Calculated properties

CH3C(C)C(C)CH2 + O → CH2C(C)C(C)CH2 + OH reaction with all species adsorbed on Ru(0001) | harmonic transition-state theory on r2SCAN+rVV10//rev-vdW-DF2 (remark: the same calculation in rev-vdW-DF2 missed its lab check on barriers) | 200 °C forward rate constant per site at unit coverages, log10(k/s⁻¹) -4.8 | 300 °C forward rate constant per site at unit coverages, log10(k/s⁻¹) -1.7 | 400 °C forward rate constant per site at unit coverages, log10(k/s⁻¹) 0.4 | log10 kb (s⁻¹ per site, unit coverages) at 300 °C 4.1
*SiH2OH → *SiHOH + *H over Mo(321) | harmonic transition-state theory on RPBE//rev-vdW-DF2 | log₁₀ of the forward rate constant kf (s⁻¹) at 200 °C 13.0 | log₁₀ of the forward rate constant kf (s⁻¹) at 300 °C 13.1 | log₁₀ of the forward rate constant kf (s⁻¹) at 400 °C 13.1 | log10 kb (s⁻¹ per site, unit coverages) at 300 °C 8.7
the reaction Ir(acac)* → Ir(CH3C(O)CC(CH3)O)* + H* on Ir(211), acac: acetylacetonate | harmonic transition-state theory on rev-vdW-DF2 (remark: this method missed its lab check on barriers) | log₁₀ of the forward rate constant kf (s⁻¹) at 200 °C 6.5 | log₁₀ of the forward rate constant kf (s⁻¹) at 300 °C 7.7 | log₁₀ of the forward rate constant kf (s⁻¹) at 400 °C 8.6 | log10 kb (s⁻¹ per site, unit coverages) at 300 °C 3.5
elementary step CH3N* + * → CH3* + N* on Al3Ti(110) with Al termination | harmonic transition-state theory on RPBE//rev-vdW-DF2 | log₁₀ of the forward rate constant kf (s⁻¹) at 200 °C -4.9 | log₁₀ of the forward rate constant kf (s⁻¹) at 300 °C -1.6 | log₁₀ of the forward rate constant kf (s⁻¹) at 400 °C 0.7 | log10 kb (s⁻¹ per site, unit coverages) at 300 °C -3.2
surface reaction CH3OH_ads → CH2OH_ads + H_ads on Rh(111) with 3.0 × 10¹⁴ cm⁻² of preadsorbed CH2CHCH2, simulation cell of 1.01 nm² in the surface plane | harmonic transition-state theory on optB88-vdW//rev-vdW-DF2 (remark: the same calculation in rev-vdW-DF2 missed its lab check on clean surfaces' barriers) | log₁₀ of the forward rate constant kf (s⁻¹) at 200 °C 4.1 | log₁₀ of the forward rate constant kf (s⁻¹) at 300 °C 5.4 | log₁₀ of the forward rate constant kf (s⁻¹) at 400 °C 6.3 | log10 kb (s⁻¹ per site, unit coverages) at 300 °C 7.2